Simulation summary

Crystal  Case  Theory  Remark  Frozen-atom removal energy (to take neutral Cl far away with every atom frozen) [eV]
HCl-modified H:Si(100)-(2×1) (1.7 added HCl/nm², originally one H per dimer atom)  recoil ejection of Cl from the surface, outermost Cl coordinated to 1 Si of the surface, kicked straight out along the normal, lateral cell area 1.18 nm², 0 K  HSE06 on r²SCAN geometries  the same calculation in r2SCAN missed its lab check on differences between elements' cohesive energies  4.10